{"compound": "Mn2ReCSn", "space_group": "P4/mmm, no. 123", "system": "under biaxial strain of -0.5% in the (001) plane", "method": "SCAN", "calculated E_g [eV]": 0.0}
{"compound": "ZrSnSr2O6", "space_group": "P4/mmm, no. 123", "system": "P = 3 GPa", "method": "PBEsol", "calculated E_g [eV]": 3.9}
{"compound": "bracewellite (HCrO2)", "experiment": "HCrO2 (phase not stated): optical gap = 3.0 eV (n-type inner layer of passive film on Cr, pH 8.5 buffer, photocurrent spectroscopy)", "method": "PBEsol", "calculated E_g [eV]": 1.1}
{"compound": "W4Ta2CN5", "space_group": "P3m1, no. 156", "method": "PBEsol", "calculated E_g [eV]": 0.0}